{"compound": "cubic gallium(III) arsenide", "system": "Ti interstitial migration, path: the lowest for long-range travel, charge +2", "method": "hybrid DFT (HSE06)", "remark": "the same calculation in r2SCAN missed its lab check", "ΔP_min, lowest principal value of the transition-state elastic dipole tensor less the orientational average of the ground-state one (P > 0 for expansion) [eV]": 2.3, "second-largest eigenvalue of the migration dipole tensor P_sad − ⟨Pgs⟩, ground state averaged over its orientations, positive sign for dilation [eV]": 5.5, "highest principal value of the activation elastic dipole tensor (saddle point minus orientation-averaged ground state, positive for expansion) [eV]": 6.0}
{"compound": "amorphous multicomponent oxide with In, Ga and Zn cations in a mole ratio of 1:1:4", "system": "Ga atom (neighbours O at 1.83, 1.85, 1.85 and 1.87 Å; nearest metal In at 2.86 Å; 3.19 Å from the defect) at interstitial H (charge 0; as H on metal; nearest metals Zn at 1.7 Å, Zn at 1.8 Å, Ga at 3.1 Å, Ga at 3.2 Å and Zn at 3.7 Å)", "method": "HSE06 on r2SCAN geometries", "remark": "a learned potential made the glass; the structure isn't a minimum in HSE06; this method's Ga and In couplings were 30 to 70% too small in two measured radicals; the isotropic part lacks core polarization; this form is never the stable one in HSE06", "A_iso(⁶⁹Ga) [MHz]": -39.4, "principal hyperfine parameter Aii(⁶⁹Ga), smallest by absolute value [MHz]": -37.2, "intermediate-magnitude principal value of the ⁶⁹Ga hyperfine tensor [MHz]": -40.3, "principal ⁶⁹Ga hyperfine coupling constant of largest magnitude [MHz]": -40.6}
{"compound": "the reaction WO2Cl2* → WO2Cl* + Cl* on Si-terminated tetragonal WSi2(112)", "method": "harmonic transition-state theory on RPBE//rev-vdW-DF2", "remark": "it probably has a faster way to split", "200 °C forward rate constant, log10(k/s⁻¹)": 7.9, "300 °C forward rate constant, log10(k/s⁻¹)": 8.8, "400 °C forward rate constant, log10(k/s⁻¹)": 9.4, "log10(k_rev/s⁻¹) at 300 °C, per site at unit coverages": -1.0, "log10 of the reactive sticking coefficient at 300 °C": 0.0}
{"compound": "ordered PbZr0.5Ti0.5O3", "space_group": "R3m, #160", "system": "point defect Ta_Zr", "method": "hybrid DFT (HSE06)", "remark": "this charge state isn't settled", "shortest Ta–O separation, defect charge +1 [Å]": 1.89, "Ta off-site displacement, q = +1 [Å]": 0.05, "shortest Ta–O separation, defect charge 0 [Å]": 1.87, "Ta off-site displacement, q = 0 [Å]": 0.04}
{"compound": "ruthenium metal (Ru)", "space_group": "P63/mmc, #194", "system": "vacancy-trapped nitrogen, N coordinated by 3 Ru", "method": "DFT (r2SCAN)", "closest N-Ru contact [Å]": 1.94, "d(N–V_Ru) with the vacancy at the nearest ideal Ru site [Å]": 1.04}
{"compound": "3C-SiC", "space_group": "F-43m", "system": "Ag on C's site", "method": "hybrid DFT (HSE06)", "shortest Ag–Si separation, defect charge +3 [Å]": 2.33, "Ag off-site displacement, q = +3 [Å]": 0.02, "shortest Ag–Si separation, defect charge +2 [Å]": 2.31, "Ag off-site displacement, q = +2 [Å]": 0.40, "shortest Ag–Si separation, defect charge +1 [Å]": 2.31, "Ag off-site displacement, q = +1 [Å]": 0.47}
{"compound": "Al(N(CH3)2)Cl2 adsorbed on Al-terminated θ-CuAl2(001)", "method": "rev-vdW-DF2", "ΔZPVE on adsorption [eV]": 0.03, "ΔΦ_ads at an area of 1.46 nm² per adsorbate [eV]": 0.14, "harmonic ν_max of the adsorbate [cm^-1]": 3023}
{"compound": "unsupported 6-cation-layer (001) slab cleaved from ferroelectric o-ZrO2 (Pca21)", "system": "polar axis ∥ c, 1×2 cell (53 Å²), OH⁻ adsorption on the (+) face and H⁺ adsorption on the (−) face, 2 each per cell", "method": "r2SCAN on r2SCAN+rVV10 geometries", "remark": "not checked against measurements", "surface energy per unit area (mean of both faces, relative to the crystal and free H2O at 0 K) [J m⁻²]": 1.14, "E_rel w.r.t. monoclinic P21/c bulk and H2O(g) at 0 K [meV per cation]": 366.4, "total energy of the corresponding bulk phase relative to the bulk m-phase (P21/c) [meV per cation]": 50.0}
{"compound": "hydroxylated monoclinic HfO2 (-111) facet with 2.3 terminal OH and 2.3 μ-OH groups per nm²", "system": "Cl atom (bonded to Ti, and to Hf of the surface; one of 2 alike) of intact adsorbed TiCl4, areal coverage of 0.76 per square nanometer", "method": "HSE06 ΔSCF on r2SCAN+rVV10 geometries", "remark": "its lab check passed, but had no case like this; a bond of the surface opens", "Cl 2p3/2 core ionization energy (relative to the vacuum level of the surface with no adsorbate, calibrated using one experimental peak) [eV]": 203.93}
{"compound": "β-silicon nitride", "space_group": "P63/m, #176", "system": "V_Si-V_N complex, N site type: 3 × Si at mean 1.74 Å, spin polarization 1 μB at q = 0 and 0 μB at q = -1, metastable minimum used for q = 0", "method": "DD-r2SCAN", "remark": "such barriers missed their lab check, and real ones can be far lower", "Eb (Marcus), hole capture, q = -1 [eV]": 0.21}
{"compound": "amorphous InGaZnO4 (cooled at 3 K/ps)", "system": "In atom (with a share of the trapped electrons; neighbours O at 2.06, 2.20, 2.27 and 2.54 Å; nearest metal In at 2.88 Å; 1.86 Å from the defect) at an O vacancy (charge 0; the missing O was bonded to 3 In; nearest metals In at 1.9 Å, In at 2.0 Å, In at 2.1 Å, Zn at 2.9 Å and Ga at 3.4 Å)", "method": "DFT (r2SCAN)", "remark": "such values missed their lab check, which had only other elements; a learned potential made the glass; the sign means little, as η is near 1", "quadrupole coupling constant C_Q of ¹¹⁵In [MHz]": 302, "asymmetry ηQ of the quadrupole coupling tensor": 0.91}
{"compound": "clean Cu(111)", "system": "reaction C2H3O2* + NH3 → AcOH + NH2* at a full inhibitor layer of acetic acid (bound by AcOH → C2H3O2* + ½ H2; 6.7 per nm²), A = 1.48 nm² per cell", "method": "rev-vdW-DF2//r2SCAN+rVV10", "remark": "r2SCAN+rVV10 missed its lab check on layers' densities and losses; includes a rearrangement of the surface; other bonds change too", "activation barrier relative to the adsorbed state [eV]": 0.72}
{"compound": "beta-gallium(III) oxide", "system": "point defect As_O, oxygen site having 3 gallium neighbours, mean distance 1.91 Å, excess of spin-up over spin-down worth 1 μB at charge 0 and 0 μB at charge -1", "method": "HISS", "remark": "one charge is never the lowest (negative U)", "offset ΔQ of the potential energy curve minima for charge states 0 and -1 [amu^½ Å]": 3.55, "maximum ionic displacement between the 0 and -1 charge states [Å]": 0.25}
{"compound": "clean Mo(110)", "system": "ordered monolayer of the alkyne C8H6 (R-C≡CH → RCC* + ½ H2, R = phenyl), 4.77 × 10¹⁴ molecules/cm², 2 per cell", "method": "rev-vdW-DF2", "remark": "this kind of calculation missed its lab check; such changes were mostly too negative", "change in work function after coating (Δφ) [eV]": -0.77}
{"compound": "amorphous multicomponent oxide with In, Ga and Zn cations in a mole ratio of 5:1:6", "system": "O atom (bonded to 1 In and 2 Zn at 1.90 to 2.22 Å), non-defective cell, melt-quench realization 4", "method": "r2SCAN with semicore states", "remark": "such values missed their lab check; a learned potential made the glass", "¹⁷O quadrupole coupling constant (C_Q) [MHz]": -3.26}
{"compound": "S⁻ formation from gas-phase RhS by electron attachment with loss of atomic Rh", "method": "r2SCAN-D4//ωB97X-D3(BJ)", "remark": "not checked against measurements; a ground state's spin is unsure; an atom's spin-orbit lowering may be too small", "Eth (thermochemical, 0 K) [eV]": 1.68}
{"compound": "gas-phase reaction TaF4(OiPr) → TaHF4 + Me2CO", "method": "CCSD(T)//PBE0-D3(BJ)", "remark": "not checked against measurements", "enthalpy of reaction at 298 K [kJ/mol]": 226.7}
{"compound": "Ga-Lu co-doped wurtzite AlN with 8.33% Ga and 8.33% Lu on the cation sites", "system": "no applied stress, one SQS realization with cell contents Al40Ga4Lu4N48, uniformly poled (one domain)", "method": "DFT (LDA)", "remark": "the same calculation in r2SCAN+rVV10 missed its lab check", "piezo coefficient d33 [pm/V]": 7.3, "piezo coefficient d31 [pm/V]": -3.0, "piezo coefficient d15 [pm/V]": -3.6, "piezoelectric strain coefficient d33,f of a laterally clamped film, along c [pm/V]": 5.08}
{"compound": "amorphous In-Ga-Zn oxide (In:Ga:Zn = 4:2:3)", "system": "O atom (bonded to 2 In and 2 Zn; 3.20 Å from the defect) at interstitial H (charge +1; as a hydroxyl; nearest metals Ga at 2.4 Å, Zn at 2.5 Å, In at 2.5 Å, Zn at 2.7 Å and In at 2.7 Å)", "method": "DFT (r2SCAN)", "remark": "not checked against measurements; a learned potential made the glass; without the cell's charged background, about 0.2 eV higher per unit of positive charge; with the core hole its sign may differ", "initial-state O 1s core-level binding energy shift relative to the O average in the defect-free film [eV]": 0.39, "defect-induced initial-state shift in the O 1s binding energy of the same atom [eV]": 0.07}
{"compound": "aluminum arsenide (AlAs)", "space_group": "F-43m, #216", "system": "under (111)[11-2] shear, all other stress components relaxed", "method": "DFT (r2SCAN)", "bond distance r_Al–As (bond with the largest elongation, shear strain 0%) [Å]": 2.457, "bond distance r_Al–As (bond with the largest elongation, shear strain 1.4%) [Å]": 2.458, "bond distance r_Al–As (bond with the largest elongation, shear strain 3.5%) [Å]": 2.458, "bond distance r_Al–As (bond with the largest elongation, shear strain 7%) [Å]": 2.461, "bond distance r_Al–As (bond with the largest elongation, shear strain 10.5%) [Å]": 2.465, "bond distance r_Al–As (bond with the largest elongation, shear strain 14%) [Å]": 2.471}
{"compound": "reaction NH3* + Cl* → NH2* + HCl* on TiSi(210)", "method": "non-spin-polarized r2SCAN+rVV10//rev-vdW-DF2 in VASP", "remark": "the same calculation in rev-vdW-DF2 missed its lab check; these minima needn't be the lowest", "activation barrier of the forward step, referenced to the local minimum just before the saddle point [eV]": 1.983, "intrinsic reverse barrier from the local minimum adjoining the transition state on the product side [eV]": 0.026}
{"compound": "TiN(001)–amorphous ZrO2–TiN(001) junction with O added at an areal density of 5.2 nm⁻²", "system": "N atom (bonded to 5 Ti at 1.98 to 2.44 Å; 2.7 Å from the defect's centre; in the electrode's outer plane) at interstitial O (1.9 Å into the amorphous ZrO2 from the electrode's outer plane) in a stack", "method": "PBEsol ΔSCF on r2SCAN geometries", "remark": "atoms' shifts narrowly missed their lab check; one small model of the interface; includes a wider rearrangement of the stack", "EB(N 1s) relative to EF, calibrated to one measured peak [eV]": 396.31, "N 1s binding energy shift with respect to the average peak position within the electrode without the defect [eV]": -1.18, "initial-state (IS) core-level shift ΔEIS of N 1s, with the mean binding energy inside the electrode of the defect-free system taken as zero [eV]": -1.06, "final-state shift ΔE_final(N 1s) from the defect-free electrode-interior average [eV]": -0.12}
{"compound": "polar dissociation of an isolated MoCl(CO)3 molecule to Mo(CO)3⁺ and Cl⁻ by electron impact", "method": "B2GP-PLYP-D3(BJ)//ωB97X-D3(BJ)", "remark": "not checked against measurements", "Eth (thermochemical, 0 K) [eV]": 8.26}
{"compound": "amorphous SiO2 with 4.1 OH per nm²", "system": "reaction O-[C4H12NSi]* + AlMe3 → O-AlMe2* + [C4H12NSi]Me (AlMe3 = trimethylaluminium) at a full inhibitor layer of bis(dimethylamino)dimethylsilane (bound by SiMe2(NMe2)2 + H* → SiC4H12N* + C2H7N; 2.1 per nm²), less one molecule per cell,, 1.45 nm² cell", "method": "r2SCAN+rVV10", "remark": "one patch of a glass that a learned potential made; the reference layer relaxed to a lower form; the slab has a lower form", "Si–C distance between the reacting atoms in the transition state [Å]": 2.19, "Al–O distance between the reacting atoms in the transition state [Å]": 1.87, "Si–O distance between the reacting atoms in the transition state [Å]": 2.01, "Al–C distance between the reacting atoms in the transition state [Å]": 2.13}